* c-boron nitride, substitutional Cr impurity at the B site (Cr_B), charge -1, spin 2, about Cs symmetry, nucleus: B with 4 N at 1.49 to 1.59 Å, 2.6 Å from the atom with the most spin, mean of 4 alike: r²SCAN on HSE06 geometries ¹¹B quadrupolar coupling constant C_Q -0.61 MHz, atomic spin population (Voronoi partitioning) 0.027 electrons